Calculated properties

Within rev-vdW-DF2, YSiTe3 (space group P-31m) is found to have a calculated smallest direct gap of 0.938 eV.